Simulation summary

Crystal; Symmetry; Case; Theory; Remark; Result
Al₃GaN₂As₂; Pm; aluminum-site tin (Sn_Al) (site 1 of 3), 1 in 12; r2SCAN+D3(BJ); -; density of states within about 0.4 eV of the Fermi level 0.087 states/eV per atom
AlB2-type MnB₂; -; manganese-site magnesium (Mg_Mn), 1 in 8; LDA; -; "density of states within about 0.4 eV of the Fermi level 0.264 states/eV per atom; spin polarisation near the Fermi level 8.03 %; net spin moment of the cell 3.89 μB; largest spin moment on one atom 2.926 μB"
Ca₂Ir₂GaSi (calcium iridium gallium silicide); P4mm; -; HSE06; -; density of states within about 0.4 eV of the Fermi level 0.328 states/eV per atom
Hf2Nb2WC5; R3m; O substituting for C (next to 3 Hf and 3 W), 1 in 20; r2SCAN; -; density of states within about 0.4 eV of the Fermi level 0.277 states/eV per atom
Y-Pd-Al compound YPd₃Al₂; P6₃/mmc; -; HSE06; -; density of states within about 0.4 eV of the Fermi level 0.341 states/eV per atom
Y5ScSb6; C2/m; -; BLYP; -; density of states within about 0.4 eV of the Fermi level 0.151 states/eV per atom
Ni₃PtGeSi₃; R3; platinum-site palladium (Pd_Pt), 1 in 4; OFR2; -; density of states within about 0.4 eV of the Fermi level 0.400 states/eV per atom
MnAsS₄; -; atomically thin sheet; HSE06; -; "density of states within about 0.4 eV of the Fermi level 0.164 states/eV per atom; spin polarisation near the Fermi level 0.33 %; largest spin moment on one atom 3.166 μB"
Ti-Ru-Au compound Ti₂RuAu; P4/mmm; titanium-site hafnium (Hf_Ti), 1 in 16; r2SCAN+SOC; -; density of states within about 0.4 eV of the Fermi level 0.829 states/eV per atom
Ti-Nb-Ga compound TiNb₂Ga₄; I4/mmm; -; HSE06; -; density of states within about 0.4 eV of the Fermi level 0.274 states/eV per atom
In6Al7; R-3m; Pb substituting for In (16-fold site), 1 in 24; optB88-vdW; doubtful; density of states within about 0.4 eV of the Fermi level 0.411 states/eV per atom
NiCo₈B₂Si₄; I4̄2m; neutral boron vacancy (V_B), 30-atom cell; SOGGA; -; density of states within about 0.4 eV of the Fermi level 0.964 states/eV per atom